Simulation summary

HSE06@PBE predicts that a (010)-oriented surface of zirconium germanate (ZrGeO4) (Cmmm) (16.7-Å-thick slab) has an E_vac − E_VBM of 8.5 eV.

LDA predicts that a (100)-oriented surface of ordered AlSe0.5S0.5 (Pmn2_1) (7.5-Å-thick slab) has an E_vac − E_VBM of 6.1 eV.